GaP containing 8×10¹⁶ beryllium atoms/cm³ at a strain of +0.6%
functional: VASP (PBEsol)
dopant binding energy EB: 43.0 meV
square root of the mean-square radius: 2.59 nm
freeze-out temperature Tf: 156 K

lanthanum dihydride (LaH2) (space group P63mc, #186)
functional: r²SCAN+rVV10
density: 5.31 g cm⁻³
E_coh per atom: 3.56 eV per atom
total density of states (TDOS) at EF: 0.28 per eV per atom
experiment: LaH2 (Fm-3m): density 5120 kg/m³, or 5.12 g/cm³

Sn3CuHf5 (space group P63/mcm, #193)
functional: r2SCAN
atomic volume: 20.4 Å3/atom

Tl3SbTeS2 (space group Cm, #8)
functional: HSE06+D3
computed energy gap: 0.58 eV

Ta7Cu3O19 (space group P63/m, #176)
functional: HSE06
computed smallest direct gap: 2.63 eV

5 µm of 2H-AlGaN2, doped to 1.2e16 cm⁻³
functional: PBE bands corrected to HSE06 with PBE electron-phonon scattering, in energy-diffusion and device equations
breakdown voltage: 1530 V
peak field Epk at the breakdown voltage: 3.68 MV/cm

Nb2Ti3Ge3 (space group P3, #143)
functional: r2SCAN
atomic volume: 16.3 Å3/atom

Si: silicon with 1 O and 2 H added, and 1 Si removed, structure 646e57
functional: r2SCAN
E − E_initial: -0.22 eV

beta-molybdenum monoboride (130) (space group Cmcm, #63)
functional: r²SCAN+rVV10
surface energy σ: 3.13 J/m^2

Th2AuN2H (space group R3m, #160)
functional: r²SCAN+rVV10
magnetic moment: 0.00 μ_B/atom

ZrYSb (001) (space group P4/nmm, #129)
functional: PBE
surface energy σ: 0.84 J/m^2

boron-doped diamond (C) with [B] = 10^20 cm⁻³ grown at 1700 °C
functional: VASP (PBEsol with hybrid band edges)
log10 hole carrier concentration (cm-3): 18.22
chemical potential excess over saturation: 0.165 eV

Pa2O5 (space group C2/c)
functional: PBE
magnetic moment: 0.00 μ_B/atom

RaO2H2 (101) (space group C2, #5)
functional: r²SCAN+rVV10
surface energy σ: 0.23 J/m^2

perovskite mercury titanate (space group R-3c, #167)
functional: r²SCAN+rVV10
density: 8.70 g cm⁻³
energy above the convex hull of competing phases: 51 meV atom⁻¹
E_coh per atom: 5.00 eV per atom

NaW2P3 (space group P63/mmc), no spin
functional: PBE
formation enthalpy: -0.43 eV per atom